First-principles data

When the complex formed by a Ge vacancy and H in an interstitial position (V_Ge–H_i) in germanium (measured cell parameters, net charge 0, electron spin 1/2, defect symmetry close to Cs) is calculated with HSE06 (remark: probably depends on the cell's size; sensitive to the k-mesh), the net spin on all the Ge atoms is 0.96 electrons and the net spin on all the H atoms is 0.03 electrons.

When Hf-site Ga near the a-HfO2/a-InGa3Zn2O8 interface (layer: amorphous HfO2, distance from interface 2: 5.8 Å, bonded atoms: 7 O) is calculated with HISS (remark: one site in one model; a metastable level in HSE06; involves a charge at which the stack's own anions bond to each other; the same calculation in HSE06 missed its lab check), the transition level above valence band of amorphous InGa3Zn2O8 (+1/0) is 2.48 eV.

We ran B3LYP-D4/C-PCM on the second transition state in the aqueous oxidation of the Si-H bond of Si(OH)3-H by H2O2 with HF (3 further explicit waters, etchant at 1 mol/L, its parts already together, multistep oxidation; at this point: H-O forms, Si-H breaks, O-O breaks and H transfer) and found that its Si-H distance (bond to the leaving group) is 1.585 Å and its magnitude of the imaginary frequency is 641 cm-1.

We ran r2SCAN+rVV10 on zb-Al0.75Sc0.25N:Ca,Hf with Ca on 8.33% and Hf on 8.33% of cation sites (unstressed, disorder represented by a single Al28Sc12Hf4Ca4N48 quasirandom cell) (remark: not checked against measurements) and found that its lattice constant a is 4.606 Å.

We ran HSE06 on a C dopant on a Ge site (C_Ge) in ordered GeSe0.25S0.75 (space group P-1) (ordered alloy, 2i site coordinated by 2 S and 1 Se, mean distance 2.47 Å) and found that its highest stable charge is 2 e and its lowest stable charge is -2 e.

When CH3O* on Ru(0001) bearing 1.9 pre-adsorbed 1,3-cyclohexadiene (chd) molecules per nm² (1.59 nm² cell, chd: 1,3-cyclohexadiene) is calculated with rev-vdW-DF2, the net Bader charge on the adsorbate is -0.54 e, the work function change on adsorption is -0.12 eV and the highest harmonic wavenumber of the adsorbate is 2947 cm-1.

When the reaction B-N + CH3OH → B-OCH3 + H-N of one molecule with one B-N bond in SiBCN glass (H atomic fraction 8%, model stoichiometry Si28B24N54C8H10) (scission of a representative 1.44 Å B–N bond, attacked B attached to 2 N and 1 C, leaving-group N to 2 B and 1 Si at 117° and 121° relative to the scissile bond) is calculated with r2SCAN on r2SCAN+rVV10 geometries (remark: not checked against measurements; the glass is a bond-switching model; other bonds change too; this glass's gap and easiest reactions may be those of defects; counted from a lower form of the glass), the energy of the molecule beside the bond before it reacts (relative to the free gas and the empty glass) is -0.22 eV.

We ran HSE06 on Au on Si's site next to Te on Si's site in diamond cubic Si (space group Fd-3m) (charge 0, spin 1/2, about Cs symmetry, nucleus: Si with 3 Si at 2.32 Å and 1 Au at 2.35 Å, 2.35 Å from the atom with the most spin) and found that its net spin on the atom (in its Voronoi cell) is 0.012 electrons, its net s spin on the atom (in its PAW sphere) is -0.002 electrons, its net p spin on the atom (in its PAW sphere) is -0.004 electrons and its net d spin on the atom (in its PAW sphere) is 0.005 electrons.

We ran LAK on r2SCAN geometries on monoclinic β-Ga2O3 (C2/m) with 8.33% of the Ga atoms replaced by V (3.2×10²¹ cm⁻³) (ordered neutral dopants, site CN = 6 (O neighbors), undoped-host lattice (r2SCAN), w/o SOC) (remark: not checked against measurements) and found that its computed band gap of the undoped host is 3.246 eV.

When an In atom (bonded to 5 O; 3.98 Å from the defect) at an O vacancy (charge +2; the missing O was bonded to 1 In and 2 Ga; nearest metals Ga at 2.0 Å, In at 2.0 Å, Ga at 3.0 Å, Ga at 3.1 Å and Ga at 3.5 Å) in a-InGaZnO (In:Ga:Zn = 2:3:1) is calculated with LAK on r2SCAN geometries (remark: such values missed their lab check, which had only other elements; a learned potential made the glass), the quadrupole coupling C_Q of ¹¹⁵In is 154 MHz.

We ran r2SCAN+rVV10 on a neutral Pb atom on Si's site in Cl-terminated Si(110) (cell cross-section 1.25 nm² parallel to the surface) (remark: includes the strain of a crowded layer) and found that its mean length of the Pb atom's bonds to the host (in the top atomic layer) is 2.60 Å, its mean length of the Pb atom's bonds to the host (in the second atomic layer) is 2.59 Å, its mean length of the Pb atom's bonds to the host (in the third atomic layer) is 2.58 Å, its mean length of the Pb atom's bonds to the host (in the fourth atomic layer) is 2.58 Å and its mean length of the Pb atom's bonds to the host (in the sixth atomic layer) is 2.58 Å.

We ran B2GP-PLYP-D3(BJ)//ωB97X-D3(BJ) on the gas-phase dissociative ionization e⁻ + BH(iPr)2 → BH(iPr) + iPr⁺ + 2 e⁻ (remark: not checked against measurements) and found that its thermochemical threshold energy at 0 K is 11.39 eV.